ScZr₅Ru₄ (space group P4/mmm), substitutional hafnium on the zirconium site (HfZr) (site 3 of 3), 1/20 substitution; r2SCAN+SOC; density of electronic states g(E) within roughly 0.4 eV on either side of the Fermi level 0.707 states/eV per atom
Ca5Cu2In (space group Fmmm), neutral In vacancy, 32-atom cell; DFT-PBEsol; density of electronic states g(E) within roughly 0.4 eV on either side of the Fermi level 0.728 states/eV per atom
Pt4Cu3Sn (space group I4/mmm), neutral N interstitial, 32-atom cell; DFT-r2SCAN; density of electronic states g(E) within roughly 0.4 eV on either side of the Fermi level 0.376 states/eV per atom
Fe₅CoNi₄ (space group P4/mmm), substitutional zinc on the iron site (ZnFe) (site 2 of 3), 20% Zn doping; DFT-HSE06 (remark: doubtful: the cell isn't fully relaxed); density of electronic states g(E) within roughly 0.4 eV on either side of the Fermi level 0.295 states/eV per atom; spin polarisation in the vicinity of the Fermi level -23.88 %; total spin moment ms of the cell 18.23 μ_B; largest single-site spin moment (m_max) 3.449 μ_B
FeNi₂ (space group P3̄m1), neutral iron on the nickel site (FeNi), calculated in a cell of 27 atoms; OFR2; density of electronic states g(E) within roughly 0.4 eV on either side of the Fermi level 0.970 states/eV per atom; spin polarisation in the vicinity of the Fermi level -56.62 %; total spin moment ms of the cell 36.88 μ_B; largest single-site spin moment (m_max) 2.813 μ_B
IrRhGa₈Al₂ (space group I422); DFT-HSE06; density of electronic states g(E) within roughly 0.4 eV on either side of the Fermi level 0.286 states/eV per atom; isotropic shear modulus μ (Hill approximation) 37.76 GPa; Young's modulus (Voigt–Reuss–Hill average) 101.2 GPa; maximum zone-centre phonon frequency ω_max of the modelled cell 452.8 cm⁻¹; IrGa₄Al–RhGa₄Al mixing energy (I4/mcm endmembers as reference) -0.872 meV atom⁻¹; VRH Poisson's ratio 0.340
WTi2VC4 (space group R-3m), Fe substituting for W, 1 in 4; DFT-HSE06; density of electronic states g(E) within roughly 0.4 eV on either side of the Fermi level 0.232 states/eV per atom
Mg3Y3IrAgCu (space group P3); HSEsol; density of electronic states g(E) within roughly 0.4 eV on either side of the Fermi level 0.644 states/eV per atom
Hf5S5Se3Te2 (space group Cm), neutral Te-on-Se antisite (site 3 of 3), 30-atom cell; rVV10; density of electronic states g(E) within roughly 0.4 eV on either side of the Fermi level 0.169 states/eV per atom
TiMo (space group Pmmn); DFT-PBEsol; density of electronic states g(E) within roughly 0.4 eV on either side of the Fermi level 1.037 states/eV per atom
L21 TaCo₂Al, substitutional palladium on the cobalt site (PdCo), 1/16 substitution; DFT-r2SCAN; density of electronic states g(E) within roughly 0.4 eV on either side of the Fermi level 0.185 states/eV per atom; spin polarisation in the vicinity of the Fermi level 90.00 %; total spin moment ms of the cell 17 μ_B; largest single-site spin moment (m_max) 1.287 μ_B
Zr2InAl (space group P4/mmm); DFT (LDA); density of electronic states g(E) within roughly 0.4 eV on either side of the Fermi level 0.678 states/eV per atom
Fe₃ZnC (space group Pm3̄m), substitutional gold on the zinc site (AuZn), 1/8 substitution; DFT-r2SCAN; density of electronic states g(E) within roughly 0.4 eV on either side of the Fermi level 0.774 states/eV per atom; spin polarisation in the vicinity of the Fermi level -56.33 %; largest single-site spin moment (m_max) 2.524 μ_B
Hf2TaS4Se2 (space group P-3m1), Te substituting for S (site 1 of 2), 25% Te; rVV10; density of electronic states g(E) within roughly 0.4 eV on either side of the Fermi level 0.370 states/eV per atom
Ca2Rh4InSb3 (space group C222), Bi substituting for Sb (4-fold site), 1 in 9; DFT-HSE06; density of electronic states g(E) within roughly 0.4 eV on either side of the Fermi level 0.444 states/eV per atom
Au₅Ag₄Al (space group P4/mmm); DFT-r2SCAN; density of electronic states g(E) within roughly 0.4 eV on either side of the Fermi level 0.259 states/eV per atom
TiMo2TaSe8 (space group Pmm2), Sb substituting for Mo (site 2 of 2), 1 in 8; DFT-r2SCAN; density of electronic states g(E) within roughly 0.4 eV on either side of the Fermi level 0.433 states/eV per atom
Ba₈Bi₅Se (space group I4̄); DFT-HSE06; density of electronic states g(E) within roughly 0.4 eV on either side of the Fermi level 0.586 states/eV per atom
RuCoGaSi (space group F-43m), neutral Ga-on-Co antisite, 32-atom cell; DFT-r2SCAN; density of electronic states g(E) within roughly 0.4 eV on either side of the Fermi level 0.487 states/eV per atom
HfNb₄N₅ (space group I4/m), substitutional oxygen on the nitrogen site (ON) (next to 2 Hf and 4 Nb), 1/20 substitution; DFT-PBEsol; density of electronic states g(E) within roughly 0.4 eV on either side of the Fermi level 0.316 states/eV per atom
ordered Sr₀.₅Ca₂.₅Zn₂Ga (space group P3m1); DFT-PBEsol; density of electronic states g(E) within roughly 0.4 eV on either side of the Fermi level 0.599 states/eV per atom; Ca₃Zn₂Ga–Sr₃Zn₂Ga mixing energy (P3̄m1 endmembers as reference) 9.469 meV atom⁻¹
ordered Hf₀.₅Zr₀.₅C (space group P3̄m1), neutral zirconium vacancy defect (VZr) (site 1 of 2), calculated in a cell of 36 atoms; r2SCAN-L; density of electronic states g(E) within roughly 0.4 eV on either side of the Fermi level 0.298 states/eV per atom
Sc8Co3Au3Cu2 (space group I4/mmm); DFT-r2SCAN; density of electronic states g(E) within roughly 0.4 eV on either side of the Fermi level 0.661 states/eV per atom
Fe₁₀O₁₁ (space group P1̄), substitutional osmium on the iron site (OsFe) (site 3 of 5), 1/20 substitution; DFT-PBEsol (remark: not the ground state); density of electronic states g(E) within roughly 0.4 eV on either side of the Fermi level 0.650 states/eV per atom; spin polarisation in the vicinity of the Fermi level -53.37 %; total spin moment ms of the cell 79.61 μ_B; largest single-site spin moment (m_max) 3.611 μ_B
Ru4Al3B2 (space group P4/mmm); HISS; density of electronic states g(E) within roughly 0.4 eV on either side of the Fermi level 0.147 states/eV per atom
La₃YPtCu₃ (space group Pmm2); DFT-r2SCAN; density of electronic states g(E) within roughly 0.4 eV on either side of the Fermi level 0.820 states/eV per atom; isotropic shear modulus μ (Hill approximation) 13.16 GPa; Young's modulus (Voigt–Reuss–Hill average) 36.74 GPa; Y₄PtCu₃–La₄PtCu₃ mixing energy (Pmm2 endmembers as reference) 7.788 meV atom⁻¹; VRH Poisson's ratio 0.396; speed of sound (longitudinal, polycrystalline) 3.168 km/s
Nb5WC3 (space group P3m1), V substituting for W, 1 in 4; DFT-r2SCAN; density of electronic states g(E) within roughly 0.4 eV on either side of the Fermi level 0.400 states/eV per atom
BaPtAl6 (space group P4/mmm), neutral Al vacancy (5-fold site), 32-atom cell; DFT (LDA); density of electronic states g(E) within roughly 0.4 eV on either side of the Fermi level 0.356 states/eV per atom
LaNiSb (space group P63/mmc), Pb substituting for Sb, 1 in 8; DFT (LDA); density of electronic states g(E) within roughly 0.4 eV on either side of the Fermi level 0.635 states/eV per atom
SrPd₄In (space group F4̄3m), substitutional potassium on the strontium site (KSr), 25% K doping; BLYP (remark: doubtful); density of electronic states g(E) within roughly 0.4 eV on either side of the Fermi level 0.462 states/eV per atom
Hf3Nb4C2N5 (space group P1); DFT-PBEsol; density of electronic states g(E) within roughly 0.4 eV on either side of the Fermi level 0.335 states/eV per atom
Cr₂TiW₂N₅ (space group P3m1); DFT-r2SCAN; density of electronic states g(E) within roughly 0.4 eV on either side of the Fermi level 0.615 states/eV per atom